DFT results

With PBE+U, we obtain for PbZr₂SiO₈ [I4̄, tetragonal] (remark: doubtful) a mean electron effective mass of 0.86 electron masses.
Calculations on Sc₂BeP₂S [P6̄m2, hexagonal] with rSCAN yield a theoretical smallest direct gap of 1.454 eV.